Simulation summary

crystal; space group; method; result
type-II clathrate CsNa2Ge17; -; r²SCAN; "average Cs Bader charge 0.78 e; average Na Bader charge 0.83 e; average Ge Bader charge -0.14 e"
CuMnSnS4; #74; r²SCAN; "average Cu Bader charge 0.62 e; average Mn Bader charge 1.33 e; average Sn Bader charge 1.68 e; average S Bader charge -0.91 e"
YCo4B4; P42/n; r²SCAN; "average Y Bader charge 1.81 e; average Co Bader charge -0.05 e; average B Bader charge -0.40 e"
C30H30N8O6; #2; r2SCAN+rVV10; "average C Bader charge 0.39 e; average H Bader charge 0.14 e; average O Bader charge -1.24 e; average N Bader charge -1.07 e"
Ba2ZnSi3; #69; r²SCAN; "average Ba Bader charge 1.17 e; average Zn Bader charge -0.20 e; average Si Bader charge -0.71 e"
ScZr3Sn; #2; r²SCAN; "average Sc Bader charge 1.11 e; average Zr Bader charge 0.19 e; average Sn Bader charge -1.68 e"
ScTiGe; P-62m; r²SCAN; "average Sc Bader charge 1.43 e; average Ti Bader charge 0.83 e; average Ge Bader charge -2.26 e"
TlBiSiS4; #14; r2SCAN+rVV10; "average Tl Bader charge 0.69 e; average Bi Bader charge 1.42 e; average Si Bader charge 2.69 e; average S Bader charge -1.20 e"
Ti2SbSe2; #166; r2SCAN+rVV10; "average Ti Bader charge 1.50 e; average Sb Bader charge -1.13 e; average Se Bader charge -0.94 e"
Sr2Rh3As4; #99; r²SCAN; "average Sr Bader charge 1.41 e; average Rh Bader charge -0.39 e; average As Bader charge -0.41 e"
NbV6Mo2; #12; r²SCAN; "average Nb Bader charge 0.12 e; average V Bader charge 0.29 e; average Mo Bader charge -0.92 e"
NbCrFe; Amm2; r²SCAN; "average Nb Bader charge 0.77 e; average Cr Bader charge -0.19 e; average Fe Bader charge -0.59 e"
C14H15BrO3; #4; r2SCAN+rVV10; "average C Bader charge 0.21 e; average H Bader charge 0.05 e; average O Bader charge -1.17 e; average Br Bader charge -0.19 e"
Ca2MnRhO6; P21/m; r2SCAN+U; "average Ca Bader charge 1.60 e; average Mn Bader charge 1.98 e; average Rh Bader charge 1.63 e; average O Bader charge -1.13 e"
Mg3In2S6; #156; r2SCAN+rVV10; "average Mg Bader charge 1.68 e; average In Bader charge 1.43 e; average S Bader charge -1.31 e"
CaGeS2; #11; r2SCAN+rVV10; "average Ca Bader charge 1.50 e; average Ge Bader charge 0.88 e; average S Bader charge -1.19 e"
WNi12Sn3; #123; r²SCAN; "average W Bader charge 0.83 e; average Ni Bader charge -0.20 e; average Sn Bader charge 0.54 e"
CsNiPaSe3; P21/m; r2SCAN+rVV10; "average Cs Bader charge 0.79 e; average Ni Bader charge 0.16 e; average Pa Bader charge 2.02 e; average Se Bader charge -0.99 e"
C8H8Br2CdN2S2; #2; r2SCAN+rVV10; "average N Bader charge -1.30 e; average H Bader charge 0.08 e; average Cd Bader charge 1.16 e; average C Bader charge 0.17 e; average S Bader charge 0.33 e; average Br Bader charge -0.63 e"
Na5P3O10·6H2O; #2; r2SCAN+rVV10; "average Na Bader charge 0.89 e; average H Bader charge 0.62 e; average P Bader charge 3.85 e; average O Bader charge -1.46 e"
YPt2AlSi; P4/nmm; r²SCAN; "average Y Bader charge 1.83 e; average Pt Bader charge -2.32 e; average Al Bader charge 1.88 e; average Si Bader charge 0.94 e"
BaTbAgTe3; #63; r2SCAN+rVV10; "average Ag Bader charge 0.00 e; average Ba Bader charge 1.42 e; average Tb Bader charge 1.78 e; average Te Bader charge -1.06 e"
CaY2Zn; #123; r²SCAN; "average Ca Bader charge 1.08 e; average Y Bader charge 0.51 e; average Zn Bader charge -2.11 e"
AuNbF10; #2; r2SCAN+rVV10; "average Au Bader charge 2.22 e; average Nb Bader charge 3.11 e; average F Bader charge -0.53 e"
Mn2Fe; #8; r²SCAN; "average Mn Bader charge 0.12 e; average Fe Bader charge -0.24 e"
BaMg3Rh2; #63; r²SCAN; "average Ba Bader charge 1.05 e; average Mg Bader charge 1.34 e; average Rh Bader charge -2.53 e"
VCr3; #63; r²SCAN; "average V Bader charge 0.47 e; average Cr Bader charge -0.16 e"
Ti2Pd9Ge; #123; r²SCAN; "average Ti Bader charge 1.59 e; average Pd Bader charge -0.40 e; average Ge Bader charge 0.44 e"
MgGaSn4; #14; r²SCAN; "average Mg Bader charge 1.49 e; average Ga Bader charge -0.20 e; average Sn Bader charge -0.32 e"
Nb2Cu3Zn; #194; r²SCAN; "average Nb Bader charge 0.84 e; average Cu Bader charge -0.48 e; average Zn Bader charge -0.24 e"
Ca2SnO4; #138; r²SCAN; "average Ca Bader charge 1.59 e; average Sn Bader charge 2.56 e; average O Bader charge -1.43 e"
Cs2CaThS4; P2/m; r2SCAN+rVV10; "average Cs Bader charge 0.79 e; average Ca Bader charge 1.53 e; average Th Bader charge 2.37 e; average S Bader charge -1.37 e"